Calculated properties

[r²SCAN] Ru₂Al₃ (I4/mmm), Os₂Al₃ prototype, [001] tensile loading, all other stresses zero: volume change at 1% tensile strain = 0.5 %, volume change at 2.5% tensile strain = 1.2 %, volume change at 5% tensile strain = 2.4 %, volume change at 7.5% tensile strain = 3.7 %, volume change at 10% tensile strain = 4.9 %, volume change at 12.5% tensile strain = 6.3 %
[r²SCAN] SiO₂ (P3₁21), α-quartz structure, uniaxial tension along [0001], all other stress components relaxed (remark: past the peak, where the crystal may have given way; past the first instability in r2SCAN): volume change at 48.8% tensile strain = 17.6 %